DFT results

According to PBEsol, Hg<sub>3</sub>ZnSTe<sub>3</sub> [R3m] (remark: doubtful: the gap is so narrow that the bands may be crossed or inverted) has a calculated minimum vertical band gap of 0.040 eV.